{"compound": "monoclinic hafnia", "space_group": "P2_1/c", "system": "rhodium dopant on a hafnium site, net spin moment: 1 μB for charge 0, 0 μB for charge -1", "method": "HISS", "remark": "the host also self-traps holes; such barriers missed their lab check, and real ones can be far lower", "activation barrier for capture of a hole at charge -1, Marcus model [eV]": 0.45}
{"compound": "Si (silicon)", "system": "interstitial nitrogen, M_tot = 1 μ_B at q = 0, M_tot = 0 μ_B at q = -1, metastable state at q = 0", "method": "HSE06 hybrid DFT", "remark": "other motions may carry the capture; such barriers missed their lab check, and real ones can be far lower", "activation barrier for capture of a hole at charge -1, Marcus model [eV]": 0.09}